Calculations on Sr4HgSi (space group Pmn2_1, #31) with DFT-r2SCAN yield a volume of 35.9 Å³/atom.